DFT results

crystal  symmetry  theory  remark  result  measured
Ru2RbO5F  I4_1md  r2SCAN  -  largest atomic moment 1.16 μB; magnetisation 0.00 T; lead of parallel spins over the best other order -192 meV per magnetic atom  -
MnSbO4  P-1  r2SCAN+rVV10  -  largest atomic moment 3.23 μB; magnetisation 0.00 T; lead of parallel spins over the best other order -27 meV per magnetic atom  -
CsCl-type ZnMn  -  r2SCAN  -  largest atomic moment 3.82 μB; magnetisation 0.00 T; size of the spin polarisation at Fermi level 0.0 %; lead of parallel spins over the best other order -27 meV per magnetic atom  Mn0.50Zn0.50 (alloy, β1, CsCl type, Pm-3m): ordered moment 3.4 μB (for Mn, canted, total Mn moment, neutron diffraction)
Ni2BeOF4  I4_1/amd  r2SCAN+U  -  largest atomic moment 1.72 μB; magnetisation 0.53 T; lead of parallel spins over the best other order 1 meV per magnetic atom  -
FeNaF4  Cmmm  r2SCAN+U  -  largest atomic moment 4.02 μB; magnetisation 0.00 T; lead of parallel spins over the best other order -9 meV per magnetic atom  -
MnCaKO4  Fdd2  r2SCAN+U  the magnetic order is undecided  largest atomic moment 1.55 μB; magnetisation 0.22 T; lead of parallel spins over the best other order 0.0 meV per magnetic atom  -
NpCuSrN3  Cmcm  r2SCAN  -  largest atomic moment 1.24 μB; magnetisation 0.00 T; lead of parallel spins over the best other order -25 meV per magnetic atom  -
Fe2CuGe2  Pmma  PBE  -  largest atomic moment 1.52 μB; magnetisation 0.00 T; size of the spin polarisation at Fermi level 0.0 %; lead of parallel spins over the best other order -52 meV per magnetic atom  -